Calculated properties

| Formula | Symmetry | Case | Theory | Remark | Result |
|---|---|---|---|---|---|
| ordered Mg₀.₇₅Cd₀.₂₅Te | P4̄3m | cadmium-site potassium, ordered alloy, chemical potentials referenced to the elemental phases | r2SCAN+rVV10 with HSE06 band edges | not converged with the cell's size; not checked against measurements | defect formation energy with EF halfway between the VBM and CBM 0.19 eV; equilibrium charge state for a mid-gap Fermi level -1 e |
| BiSbTe₃ | P2/m | antimony-site molybdenum, ordered alloy, chemical potentials referenced to the elemental phases | rev-vdW-DF2 with HSE06 band edges | an unsure finite-size correction; not checked against measurements | defect formation energy with EF halfway between the VBM and CBM 1.18 eV; equilibrium charge state for a mid-gap Fermi level 0.00 e |
| ordered ZnSe₀.₂₅S₀.₇₅ | P4̄3m | zinc-site gold, ordered alloy, chemical potentials referenced to the elemental phases | rev-vdW-DF2 with HSE06 band edges | not checked against measurements | defect formation energy with EF halfway between the VBM and CBM 2.43 eV; equilibrium charge state for a mid-gap Fermi level -1 e |
| lead zirconate titanate 50/50 | R3m | lead-site scandium, at the 3a Wyckoff position, CN = 9 (O), d_avg = 2.77 Å, Δμi = 0 for all exchanged species, referenced to the pure elements | rev-vdW-DF2 with HSE06 band edges | not checked against measurements | defect formation energy with EF halfway between the VBM and CBM -4.34 eV; equilibrium charge state for a mid-gap Fermi level 1 e |
| Ga3AlP4 | P-43m | vanadium (V, which isn't a vacancy) on Ga's site, an ordered alloy, with the pure elements as reservoirs | DFT-HSE06 | a hybrid suits this metal reservoir poorly; not checked against measurements | defect formation energy with EF halfway between the VBM and CBM 0.20 eV; equilibrium charge state for a mid-gap Fermi level 0.00 e; E_f(q = 0, EF = E_VBM) 0.20 eV; E_f(q = -1, EF = E_VBM) 1.89 eV |
| InAlP2 | P-4m2 | Pd on In's site, with the pure elements as reservoirs | rev-vdW-DF2 with HSE06 band edges | not checked against measurements | defect formation energy with EF halfway between the VBM and CBM 1.47 eV; equilibrium charge state for a mid-gap Fermi level -1 e |
| ordered Hf₀.₅Zr₀.₅O₂ | Cmmm | oxygen-site phosphorus, 4g site coordinated to 1 Hf and 2 Zr atoms, average bond length 2.10 Å, assuming pure elemental reservoirs | r2SCAN with HSE06 band edges | an unsure finite-size correction; not checked against measurements | defect formation energy with EF halfway between the VBM and CBM 5.73 eV; equilibrium charge state for a mid-gap Fermi level 5 e |
| ordered Mg₀.₅Zn₀.₅O | Pmc2₁ | zinc-site silicon, ordered alloy, chemical potentials referenced to the elemental phases | r2SCAN with HSE06 band edges | not checked against measurements | defect formation energy with EF halfway between the VBM and CBM -3.92 eV; equilibrium charge state for a mid-gap Fermi level 2 e |